Calculated properties

r2SCAN predicts that CaLa2Ag6 in P6/mmm, no. 191 has a modulus of elasticity in shear of 14.0 GPa, a Young's modulus (Y) of 38.6 GPa, a Poisson ratio (ν) of 0.38, a ρ_calc of 7.30 g cm⁻³, a hydrostatic bulk modulus of 46.9 GPa and an elastic anisotropy (universal index) of 0.76.
HSE06 predicts that CsMgAsO4·6H2O in F-43m has a theoretical lowest direct bandgap of 6.20 eV and a theoretical fundamental gap including spin–orbit effects of 6.16 eV.